Simulation summary

amorphous Y2Si2O7 network, reaction Y-O + HF → Y-F + H-O of one molecule with one Y-O bond, one site picked for a low TS, d(Y–O) = 2.41 Å, CN(attacked Y) = 8 O, CN(leaving O) = 1 Si + 3 Y, angles to the bond at O = 96°, 101°, 151°
functional: PBE0-D3(BJ) on r²SCAN+rVV10 geometries
remark: the same calculation in r2SCAN+rVV10 missed its lab check on reaction energies; a learned potential made the glass; other bonds change too; the search is unsure in glasses with a metal; the molecule falls apart with no barrier; the attacked bond doesn't fully break
energy change on reaction, starting from the free gas and the gas-free glass (negative when favoured): -1.63 eV

amorphous InGaZnO4 of low density (4.75 g/cm³), O atom (neighbours Ga at 1.82 Å (which has 4 O), Zn at 1.95 Å (4 O), In at 2.08 Å (5 O)), defect-free, quenched sample 4, 1 eV broadening, energy scale calibrated to ZnO's measured peak
functional: LAK with a full core hole on r²SCAN geometries
remark: such values missed their lab check; a learned potential made the glass
O K-edge absorption onset at a cross section of 0.25 Mb: 531.75 eV
O K-edge XAS centroid (528–548 eV): 538.64 eV
O K-edge XANES peak energy (peak 1 of 4): 533.9 eV
energy of the 2nd of 4 peaks in the O K-edge XANES: 535.9 eV
hν at O K-edge XAS peak 3 of 4: 539.3 eV
X-ray absorption peak energy Ep (O K edge, 4th of 4 peaks): 541.3 eV

aqueous Si–N cleavage of the Si(NHSiH3)2F-NHSiH3 cluster model of SiN_x with water as the reactant and H2SO4 as the promoter, associative reaction path, 1 M etchant as a preformed complex, 3 added explicit waters
functional: LC-ωPBE-D3(BJ)/SMD//B3LYP-D4
remark: this method missed its lab check; no saddle was found, so a constrained structure stands in for it
first transition-state free energy referenced to the reactants at infinite separation (silicon–oxygen bond formation, 25 °C): 39.9 kJ/mol

thermal ALD of Ru on Ru(0001) from [RuCl2(CO)3]2, then H2, doses: 10 Pa for 2 s then 100 Pa for 10 s, with 5 s purges
functional: a mean-field microkinetic model on RPBE//rev-vdW-DF2 (worse than guessing on published processes)
remark: this model missed its lab check; the model has no sink for the precursor's carbon, so any that stays limits growth; unlimited, CVD-like growth from an endless supply of gas
net Ru atom uptake per ALD cycle at 400 °C: 5.3 atoms/nm²

shorted AlN thin-film capacitor (wurtzite structure, (0001) orientation) with TiB2(0001) electrodes terminated by boron, idealized single-domain stack with sharp interfaces, film of 8 cation planes, its in-plane lattice imposed on TiB2 (AlB2 prototype)
functional: RPBE on r²SCAN+rVV10 geometries
remark: not checked against measurements
out-of-plane electric field Ez inside the film (negative if antiparallel to P): 6.8 MV/cm

MoOBr4(ads) → MoOBr3(ads) + Br(ads) on Si-terminated Mo3Si(110)
functional: optB88-vdW//rev-vdW-DF2
remark: this method puts whole depositions too far uphill
reaction energy with each species adsorbed separately: -0.65 eV

an adlayer of atomic P on Rh(211), 1.07 nm² cell
functional: r²SCAN+rVV10//rev-vdW-DF2
remark: the surface itself rearranges; at best metastable in rev-vdW-DF2; may be far too high, as forms that rebuild the surface were set aside; the slab's lower magnetic state isn't used
average formation energy per adsorbed species at 20.6 per square nanometre, relative to PH3 and H2 in the gas phase: -0.91 eV

Pca2₁ Hf0.25Zr0.75O2 with 3.12% Ca on cation sites, compensated by vacancies on 1.56% of O sites, cell and ions relaxed to zero stress, single Zr24Hf7CaO63 SQS cell, single-domain state, 1 along the long axis, 3 along P measured from the fluorite phase
functional: DFT (PBEsol)
remark: not checked against measurements
elastic constant C11: 357 GPa
elastic constant C22: 366 GPa
elastic constant C33: 364 GPa
elastic constant C23: 125 GPa
elastic constant C13: 115 GPa
elastic constant C12: 144 GPa

gaseous AlMe2(NH2), name: amidodimethylaluminium
functional: ωB97M-V without VV10//ωB97X-D3(BJ)
μ: 0.51 D

gaseous AsH2(OSiMe3), name: (trimethylsiloxy)arsine
functional: ωB97X-D3(BJ)
Hirshfeld charge on As: 0.24 e
Hirshfeld charge per terminal H on the central As atom: -0.03 e
Hirshfeld charge on the trimethylsiloxo ligand: -0.19 e

cubic Cu (space group Fm-3m, No. 225), Nb replacing Cu at the coherent twin interface with (111) twin plane
functional: DFT (r2SCAN)
remark: not checked against measurements
E_seg at the site nearest the fault plane, negative for binding: 0.055 eV
E_seg at the most stable site near the fault, negative for binding: -0.007 eV

InP, In self-interstitial (In(i)), charge +2, spin 1/2, about Td symmetry, nucleus: P with 4 In at 2.55 Å, 10.55 Å from the atom with the most spin, mean of 12 alike
functional: DD-PBE0 on HSE06 geometries
site spin magnetisation (Voronoi-cell integration): 0.004 electrons

V_Se–N_Se vacancy–substitution complex, coplanar, in isolated monolayer 2H-MoSe2
functional: hybrid DFT (HSE06)
remark: not checked against measurements
binding energy of the complex for neutral defects (energy released on pairing): 0.11 eV

hexagonal Al3Y (space group P63/mmc, No. 194)
functional: RPBE + defect scattering theory
remark: not checked against measurements; this defect holds the excess only below a site fraction of about 1e-08 at 400 °C
residual resistivity per at.% excess Y in the dilute limit, with Al vacancies as the compensating defect: 155 μΩ-cm

Si–Si bond cleavage by HF in water at the (100)-like SiHF-Si edge site of the H-terminated Si10 cage cluster, explicit solvation by 3 further H2O, 1 mol dm⁻³ etchant, associative mechanism as an alternative to the lowest route found
functional: ωB97M-V/C-PCM//B3LYP-D4
remark: this method missed its lab check
Gibbs free energy barrier at 25 °C (largest rise from the reactants or any preceding minimum): 90.4 kJ/mol

hydroxylated monoclinic ZrO2(-111) with 4.5 bridging OH nm⁻², reaction C4H12NOSi* + H* → C4H13NOSi at a full inhibitor layer of bis(dimethylamino)dimethylsilane (bound by SiMe2(NMe2)2 + H* → SiC4H12N* + C2H7N; 2.3 per nm²), 1.33 nm² periodic slab model
functional: r²SCAN+rVV10
Bader atomic charge of the H atom taking part in the reaction, at the transition state: 0.65 e
Bader atomic charge of the N atom taking part in the reaction, at the transition state: -1.48 e

β-Si3N4(0001) with 6.0 NH2 and 6.0 NH per nm², band of the antisymmetric deformation of CH3 bonded to N (mixed with the umbrella of CH3 bonded to N; 8 modes per cell) at the reacting site after the step N-H* + SiMe2(NMe2)2 → N-SiMe(NMe2)2* + CH4, 1.5 nm² cell
functional: r²SCAN+rVV10
remark: the product may have lower forms
contrib. of named motion to band: 79 %

Pca2₁ Hf0.5Zr0.5O2 with 6.25% Gd on cation sites, compensated by vacancies on 1.56% of O sites, film orientation (001), biaxial strain +3%, alloy model: one Hf15Zr15Gd2O63 SQS, domain state: single, tensor axes: 1 = long axis, 3 = P direction from the fluorite reference
functional: DFT (PBEsol)
remark: not checked against measurements
elastic constant C11: 138 GPa
elastic constant C22: 312 GPa
elastic constant C33: 307 GPa
elastic constant C23: 91 GPa
elastic constant C13: 43 GPa
elastic constant C12: 23 GPa

initially bare amorphous Al2O3, after adsorbing 7.2 HF per nm², reaction HF(g) → HF(surface, split or whole), 1.11 nm² cell
functional: RPBE//r²SCAN+rVV10
remark: not checked against measurements; a rebuilt layer, which a real surface needn't reach; one patch of a glass that a learned potential made
coverage-averaged reaction energy, 0 → this coverage: -1.15 eV
mean energy change of the reaction on going from 5.4 nm⁻² to this coverage: -1.11 eV

gaseous ZnEt(OtBu), name: (tert-butoxo)(ethyl)zinc
functional: ωB97X-D3(BJ)
Zn–C distance (center to ligand): 1.936 Å
r(Zn-O): 1.782 Å
C–Zn–O angle: 177 degrees

4H-SiC, C vacancy paired with a H interstitial defect (V(C)–H(i)), 4H polytype, charge -1, on the C site with 4 Si at 1.89 Å, atom: C with 4 Si at 1.85 to 1.90 Å, 2.6 Å from the defect
functional: r²SCAN ΔSCF
remark: such values missed their lab check
C 1s binding energy shift with respect to the corresponding site in the pristine bulk: -0.55 eV
ΔEB(C 1s) relative to the perfect-crystal C site average: -0.53 eV
C 1s BE shift due to initial-state effects, relative to the same lattice site in the pristine bulk: -0.49 eV
ΔEB(C 1s) due to final-state effects (vs. the same site in the pristine host): -0.06 eV

(CH3)3CNH2 adsorbed on W(110)
functional: detailed balance with unit sticking on optB88-vdW//rev-vdW-DF2
remark: the same calculation in rev-vdW-DF2 missed its lab check on binding energies
desorption rate constant at 200 °C, log10(k/s⁻¹): 2.2
desorption rate constant at 300 °C, log10(k/s⁻¹): 4.7
desorption rate constant at 400 °C, log10(k/s⁻¹): 6.5

GaN, In dopant on a Ga site (In(Ga)), charge 0, atom: Ga with 4 N at 1.94 to 1.97 Å, 5.2 Å from the defect
functional: DFT (r2SCAN)
ground-state q_Bader(Ga): 1.61 e
change in Ga Bader charge relative to the perfect crystal: 0.00 e

near-interface Si dangling bond (back bonds: 2 Si, 1 O) in HfO2 on Si(001), 0.4 Å into the Si from interface 1, the upper (001) face of Si against HfO2, total charge +1, reaction: Si-H + H on an anion → bare Si + H2
functional: DFT (r2SCAN)
remark: one path at one site in one model; the end was held apart, and is no minimum; the same calculation in HSE06 missed its lab check
reaction energy ΔEr (EFS − EIS): 2.21 eV

gaseous InMe2(nBu), name: butyldimethylindium
functional: B2GP-PLYP-D3(BJ)//ωB97X-D3(BJ)
remark: not checked against measurements
IE_v: 8.46 eV
adiabatic ionization energy: 7.43 eV
electron affinity (adiabatic): 0.23 eV
anion vertical detachment energy: 0.96 eV

decomposition of adsorbed SiClN(C(CH3)(NCH3))(CH3) to adsorbed N,N'-dimethylacetamidinate and adsorbed SiCl over the Co/Si-terminated (100) surface of CoSi, Me-amd: N,N'-dimethylacetamidinate
functional: harmonic transition-state theory on optB88-vdW//rev-vdW-DF2
remark: the same calculation in rev-vdW-DF2 missed its lab check on barriers
lg(k_fwd/s⁻¹) at 200 °C: 12.6
lg(k_fwd/s⁻¹) at 300 °C: 12.6
lg(k_fwd/s⁻¹) at 400 °C: 12.6
300 °C reverse rate constant per site at unit coverages, log10(k/s⁻¹): 8.8

thermal ALD of NiSi2 on Si-terminated NiSi2(111) using NiCp2 followed by SiH3Cl, doses: 10 Pa for 2 s then 100 Pa for 10 s, with 5 s purges
functional: a mean-field microkinetic model on r²SCAN+rVV10//rev-vdW-DF2 (worse than guessing on published processes)
remark: this model missed its lab check; growth from the precursor alone may be false; the model has no sink for the precursor's carbon, so any that stays limits growth; some by-products' volatility is assumed; saturation is unsure, as dense layers rebuild the surface; no growth of NiSi2; that may be false, as this functional puts deposition too far uphill; not yet steady
net Ni atom uptake per ALD cycle at 100 °C: 0.020 atoms/nm²
net Si atom uptake per ALD cycle at 100 °C: 0.016 atoms/nm²

monoclinic YAl3N4 (space group Cm, No. 8), Zn dopant on an Y site (Zn(Y)), ordered alloy
functional: hybrid DFT (HSE06)
remark: this charge state isn't settled
closest zinc–nitrogen distance, charge state +2: 1.89 Å
magnitude of the Zn displacement from its lattice site for defect charge +2: 0.55 Å

gaseous InMe2(NCO), name: (isocyanato)dimethylindium
functional: ωB97M-V without VV10//ωB97X-D3(BJ)
μ: 4.97 D

HfO2 (amorphous, 6.7 surface OH per nm²), C atom (bonded to 3 H and C; one of 4 alike) of intact adsorbed SiH3(NiPr2), surface coverage 0.84 nm⁻²
functional: HSE06 ΔSCF on r²SCAN+rVV10 geometries
remark: its lab check passed, but had no case like this; one small patch, and a learned potential made the glass
C 1s XPS binding energy referred to the vacuum level of the surface before adsorption and calibrated to a single measured peak: 289.85 eV

amorphous In-Ga-Zn oxide (In:Ga:Zn = 1:1:4), O atom (neighbours Ga at 1.90 Å (which has 4 O), Zn at 1.94 Å (4 O), Zn at 1.98 Å (3 O), Zn at 2.05 Å (3 O); 3.17 Å from the defect) at an O vacancy (charge 0; the missing O was bonded to 4 Zn; nearest metals Zn at 1.5 Å, Zn at 1.8 Å, Zn at 1.9 Å, Zn at 3.2 Å and Zn at 3.3 Å), 1 eV broadening, energy scale calibrated to ZnO's measured peak
functional: r²SCAN with half a core hole
remark: such values missed their lab check; a learned potential made the glass
O K-edge absorption onset at a cross section of 0.25 Mb: 532.42 eV
O K-edge XAS centroid (528–548 eV): 539.05 eV
O K-edge XANES peak energy (peak 1 of 4): 534.3 eV
energy of the 2nd of 4 peaks in the O K-edge XANES: 536.3 eV
hν at O K-edge XAS peak 3 of 4: 539.0 eV
X-ray absorption peak energy Ep (O K edge, 4th of 4 peaks): 544.5 eV

the gas-phase reaction Mo(CO)5(SMe2) → Mo(CO)5 + Me2S
functional: r²SCAN-D4//PBE0-D3(BJ)
remark: this method missed its lab check
ΔH_diss(298 K) of the bond: 134.0 kJ/mol